{"formula": "Al3AsSb2", "sg": "I-4m2", "xc": "DFT-r2SCAN", "hole effective mass (harmonic mean over directions) [mₑ]": 0.220}
{"formula": "ordered Al0.5Ga0.5GeS3", "sg": "P312", "xc": "PBEsol+D3(BJ)", "hole effective mass (harmonic mean over directions) [mₑ]": 1.002}
{"formula": "ordered Cs0.75Rb0.25GdSe2", "sg": "R-3m", "xc": "HISS", "hole effective mass (harmonic mean over directions) [mₑ]": 0.437, "highest Γ-point phonon frequency of the simulation cell [cm-1]": 173.9, "maximum site-projected spin moment [Bohr magnetons]": 7.037, "excess enthalpy over a mechanical mixture of R-3m RbGdSe2 and R-3m CsGdSe2 [meV per atom]": 3.614}
{"formula": "TlBa2PCl2", "sg": "P-6m2", "xc": "DFT (LDA)", "remark": "doubtful", "hole effective mass (harmonic mean over directions) [mₑ]": 1.077}
{"formula": "Hf2Ni2AlSb", "sg": "I-42d", "xc": "EV93", "hole effective mass (harmonic mean over directions) [mₑ]": 0.896}
{"formula": "In2TlRbI2Cl2", "sg": "P2/m", "xc": "optB88-vdW", "remark": "doubtful", "hole effective mass (harmonic mean over directions) [mₑ]": 0.400}
{"formula": "MnLiNaBr4", "sg": "I-4", "xc": "DFT-r2SCAN", "remark": "doubtful: two programs disagree under PBEsol", "hole effective mass (harmonic mean over directions) [mₑ]": 2.302}
{"formula": "TiCl2", "sg": "R3m", "case": "two-dimensional (2D) nanosheet, 2 layers", "xc": "rVV10", "hole effective mass (harmonic mean over directions) [mₑ]": 0.666}
{"formula": "InSb3SeSTe4", "sg": "Pm", "xc": "r2SCAN+D3(BJ)", "hole effective mass (harmonic mean over directions) [mₑ]": 0.223, "excess enthalpy over a mechanical mixture of Pm InSb3S2Te4 and Pm InSb3Se2Te4 [meV per atom]": 1.874}
{"formula": "ordered BiOBr0.5I0.5", "sg": "P4mm", "case": "two-dimensional (2D) nanosheet, 2 layers", "xc": "DFT-r2SCAN", "hole effective mass (harmonic mean over directions) [mₑ]": 0.492}
{"formula": "GaInSe3", "sg": "Cmc21", "case": "two-dimensional (2D) nanosheet, 2 layers", "xc": "rVV10", "remark": "doubtful", "hole effective mass (harmonic mean over directions) [mₑ]": 1.273}
{"formula": "GaZn2AgSe4", "sg": "Fmm2", "xc": "DFT-HSE06", "hole effective mass (harmonic mean over directions) [mₑ]": 0.353}
{"formula": "CaCs2ClI3", "sg": "Immm", "xc": "r2SCAN+D3(BJ)", "remark": "doubtful", "hole effective mass (harmonic mean over directions) [mₑ]": 1.635}
{"formula": "YSr2SbO6", "sg": "R-3", "xc": "HLE16", "remark": "doubtful", "hole effective mass (harmonic mean over directions) [mₑ]": 4.472}
{"formula": "ordered In0.5Al0.25Ga0.25S0.25Se0.75", "sg": "Pm", "xc": "r2SCAN+D3(BJ)", "hole effective mass (harmonic mean over directions) [mₑ]": 0.371, "arithmetic mean of the Voigt and Reuss shear moduli [GPa]": 17.08, "polycrystalline Young's modulus (Hill) [GPa]": 42.67, "excess enthalpy over a mechanical mixture of Pm In2Ga2SSe3 and Pm In2Al2SSe3 [meV per atom]": -6.059, "Poisson's ratio from the Hill-averaged bulk and shear moduli": 0.249}
{"formula": "ZrSe2Br2", "sg": "P-1", "xc": "r2SCAN+D3(BJ)", "hole effective mass (harmonic mean over directions) [mₑ]": 1.504}
{"formula": "As4O2Se3S", "sg": "Cm", "xc": "HSE06+D3", "hole effective mass (harmonic mean over directions) [mₑ]": 0.633}
{"formula": "Ba2Ca2SbBiS", "sg": "I4mm", "xc": "DFT-r2SCAN", "remark": "doubtful", "hole effective mass (harmonic mean over directions) [mₑ]": 0.267}
{"formula": "CdI2", "sg": "P-3m1", "xc": "rVV10", "hole effective mass (harmonic mean over directions) [mₑ]": 1.653}
{"formula": "B4PAs2Sb", "sg": "R3m", "xc": "MVS", "hole effective mass (harmonic mean over directions) [mₑ]": 0.268}
{"formula": "GaIn5Se3S3", "sg": "Cm", "case": "two-dimensional (2D) nanosheet, 2 layers", "xc": "optPBE-vdW", "remark": "doubtful", "hole effective mass (harmonic mean over directions) [mₑ]": 3.060}
{"formula": "N2S3Cl2", "sg": "P21", "xc": "DFT (LDA)", "hole effective mass (harmonic mean over directions) [mₑ]": 2.135}
{"formula": "SnCu2Cl6", "sg": "R-3", "case": "two-dimensional (2D) nanosheet, 2 layers", "xc": "r2SCAN+D3(BJ)", "hole effective mass (harmonic mean over directions) [mₑ]": 2.190}
{"formula": "HfSn2F8", "sg": "C2/m", "case": "two-dimensional (2D) nanosheet, 2 layers", "xc": "rVV10", "remark": "doubtful", "hole effective mass (harmonic mean over directions) [mₑ]": 2.043}
{"formula": "PbF3", "sg": "Fm-3m", "xc": "DFT-HSE06", "hole effective mass (harmonic mean over directions) [mₑ]": 0.808}
{"formula": "Pb2IrCoNb2", "sg": "P-4m2", "xc": "DFT-HSE06", "hole effective mass (harmonic mean over directions) [mₑ]": 0.431, "arithmetic mean of the Voigt and Reuss shear moduli [GPa]": 65.10, "polycrystalline Young's modulus (Hill) [GPa]": 173.2, "excess enthalpy over a mechanical mixture of F-43m NbIrPb and F-43m NbCoPb [meV per atom]": 15.71, "Poisson's ratio from the Hill-averaged bulk and shear moduli": 0.330, "speed of sound (longitudinal, polycrystalline) [km s⁻¹]": 4.573}
{"formula": "AgNa2Cl3", "sg": "I4/mmm", "xc": "LAK", "hole effective mass (harmonic mean over directions) [mₑ]": 0.813}
{"formula": "Sb2GeO5", "sg": "Cmc21", "xc": "DFT-r2SCAN", "remark": "doubtful", "hole effective mass (harmonic mean over directions) [mₑ]": 1.817}
{"formula": "Sn2ZrS4Se2", "sg": "C2/m", "case": "two-dimensional (2D) nanosheet, 1 layer", "xc": "rVV10", "hole effective mass (harmonic mean over directions) [mₑ]": 0.453}
{"formula": "In2Ca2S5", "sg": "P-3m1", "case": "two-dimensional (2D) nanosheet, 2 layers", "xc": "rSCAN", "hole effective mass (harmonic mean over directions) [mₑ]": 0.536}
{"formula": "Sr2CsO6I", "sg": "R3", "xc": "DFT-r2SCAN", "remark": "doubtful", "hole effective mass (harmonic mean over directions) [mₑ]": 4.592}
{"formula": "ordered Sb2S1.5Se1.5", "sg": "Pmc21", "case": "two-dimensional (2D) nanosheet, 1 layer", "xc": "DFT (LDA)", "hole effective mass (harmonic mean over directions) [mₑ]": 0.293}